| compound | symmetry | system | functional | remark | result |
|---|---|---|---|---|---|
| Nb$_{3}$Ru$_{4}$Cu | #139 | - | HSE12 | - | average DOS within approximately ±0.2 eV of the Fermi level 0.145 states/eV per atom |
| PF$_{3}$ | #40 | under 1.5 GPa pressure | PBEsol+D3(BJ) | without LO-TO splitting | ω$_{max}$(Γ) 792 cm-1 |
| PdIn | #166 | - | DFT-LDA | - | average DOS within approximately ±0.4 eV of the Fermi level 0.344 states/eV per atom |
| ZrAuCu$_{2}$ | #25 | - | MS2 | - | ΔE$_{f}$ -0.21 eV per atom |